## dissociative splitting of P2(ads) to 2 P(ads) over Si-terminated TaSi2 (10-12)
rev-vdW-DF2 results
P–P distance at the transition state (breaking bond): 2.71 Å
absolute value of the transition-state imaginary frequency, frozen slab: 74 cm^-1
q_ads(TS), net Bader charge: -1.67 e
ZPE correction to E_a,fwd: -0.02 eV